monoclinic HfO2 (space group P21/c), Si on Hf's site next to interstitial Cu, charge 0, spin 1/2, about C1 symmetry, nucleus: O with 3 Hf at 2.04 to 2.21 Å and 1 Cu at 2.22 Å, 2.22 Å from the atom with the most spin by HSE06 => ¹⁷O isotropic hyperfine coupling constant -28.8 MHz, ¹⁷O dipolar hyperfine coupling T (A∥ = a_iso + 2T) -4.22 MHz, nuclear quadrupole coupling constant of ¹⁷O -0.50 MHz, EFG asymmetry parameter η 0.64, net spin within the atom's Voronoi cell 0.030 electrons, local s-channel spin population (PAW-sphere projection) 0.003 electrons
sinoite (disilicon dinitride oxide), N(O)-N(O) complex, charge +1, spin 1/2, about Cs symmetry, nucleus: O with 2 Si at 1.62 Å, 4.01 Å from the atom with the most spin by HSE06 => ¹⁷O isotropic hyperfine coupling constant -0.64 MHz, ¹⁷O dipolar hyperfine coupling T (A∥ = a_iso + 2T) -0.65 MHz, nuclear quadrupole coupling constant of ¹⁷O -5.23 MHz, EFG asymmetry parameter η 0.11, net spin within the atom's Voronoi cell 0.004 electrons, atomic p spin population ρ_p (PAW sphere) 0.002 electrons
α-aluminum(III) oxide, C(Al)-Ca(Al) complex, charge -3, spin 1/2, about C1 symmetry, nucleus: O with 3 Al at 1.75 to 1.83 Å, 2.4 Å from the atom with the most spin by r2SCAN on HSE06 geometries (remark: in a test radical the isotropic part was over 25% off the all-electron value) => ¹⁷O isotropic hyperfine coupling constant -56.2 MHz, ¹⁷O dipolar hyperfine coupling T (A∥ = a_iso + 2T) -10.7 MHz
rutile GeO2 (space group P42/mnm), As on Ge's site next to F on O's site, charge +1, spin 1/2, about Cs symmetry, nucleus: O with 1 As at 1.78 Å and 2 Ge at 1.93 to 1.95 Å, 1.78 Å from the atom with the most spin by r2SCAN on HSE06 geometries (remark: this charge is never the stable one; in a test radical the isotropic part was over 25% off the all-electron value) => ¹⁷O isotropic hyperfine coupling constant -22.9 MHz, ¹⁷O dipolar hyperfine coupling T (A∥ = a_iso + 2T) -4.88 MHz